Computed values

compound	system	method	remark	Zr 3d5/2 binding energy shift relative to the substrate peak [eV]	initial-state Zr 3d5/2 chemical shift referenced to the substrate signal [eV]	Zr 3d5/2 XPS shift due to final-state effects, measured from the substrate's own peak [eV]
hydroxylated m-ZrO$_2$($\bar{1}$11) slab with 4.5 bridge-bonded OH per nm² of surface	surface Zr atom (bonded to 7 O, and to O of the adsorbate; 1.2 Å below the adsorbate-free surface's top heavy atom) beside intact adsorbed tricarbonyl(1,3-cyclohexadiene)ruthenium, surface coverage 0.75 nm⁻²	r2SCAN ΔSCF on r2SCAN+rVV10 geometries	its lab check passed, but had no case like this; less sure for a transition metal in a compound	0.51	0.50	0.01